First-principles data

Crystal; Symmetry; System; Functional; Remark; Result
La2TiIr4P3; P-4m2; neutral argon interstitial defect, 30 atoms per supercell; SG4; -; density of states within about 0.4 eV of the Fermi energy 0.558 states/eV per atom
Sr3Pd4Sn7; P-1; Ag substituting for Pd (5-fold site), 1 in 8; HSE; -; density of states within about 0.4 eV of the Fermi energy 0.378 states/eV per atom
Y4BSeS2; Cmmm; -; HSEsol; -; "density of states within about 0.4 eV of the Fermi energy 0.217 states/eV per atom; Voigt–Reuss–Hill shear modulus 66.36 GPa; Young's modulus E in the Hill approximation 160.9 GPa; highest zone-center phonon frequency of the computed cell 466.5 cm-1; ΔH_mix relative to Y4BSe3 (Cmmm) and Y4BS3 (Cmmm) -22.01 meV atom⁻¹; ν_VRH 0.212"
Sr2Cu3Se2O2; I4/mmm; -; HSE12; doubtful: a missing or small moment may come from starting with too little spin, or none; density of states within about 0.4 eV of the Fermi energy 0.157 states/eV per atom